First-principles data

amorphous InGaZnO4 surface bearing 6.9 OH groups per nm², reaction O-H* + HfCl4 → O-HfCl3* + HCl, 1.16 nm² cell, gas at 10 Pa by transition-state theory on HSE06-D3(BJ)//r2SCAN+rVV10 (remark: r2SCAN+rVV10 missed its lab check on sticking probabilities; includes a rearrangement of the surface; one patch of a glass that a learned potential made; the adsorbed molecule has a nearly broken bond; the slab has a lower form) => log10 of the site-normalized net reaction rate in s⁻¹ at 150 °C, with competing channels neglected -5.0, log10 of the site-normalized net reaction rate in s⁻¹ at 250 °C, with competing channels neglected -1.2, log10 of the site-normalized net reaction rate in s⁻¹ at 350 °C, with competing channels neglected 1.1, log10 of the site-normalized net reaction rate in s⁻¹ at 450 °C, with competing channels neglected 2.7
cubic W (Im-3m, No. 229), B bound to a monovacancy, B next to 5 W by r2SCAN+rVV10 on rescaled r2SCAN geometries (remark: not checked against measurements) => Eb of interstitial B to the vacancy (no ZPE, Eb > 0 for attraction) 3.05 eV, vacancy trap binding energy for the boron interstitial (attraction positive, r2SCAN ZPVE included) 3.12 eV